At the PBE level, BaSrZrSnO6 (space group I4/mmm) (remark: doubtful: it includes the strain energy of another functional's geometry) shows an enthalpy of mixing ΔH_mix from the P4/mmm end members Ba₂ZrSnO₆ and Sr₂ZrSnO₆ of 2.643 meV/atom. At the PBE0+D3(BJ) level, BaSr3Zr2Sn2O12 (space group I4mm) (remark: doubtful: it includes the strain energy of another functional's geometry) shows an enthalpy of mixing ΔH_mix from the P4/mmm end members Ba₂ZrSnO₆ and Sr₂ZrSnO₆ of 0.697 meV/atom.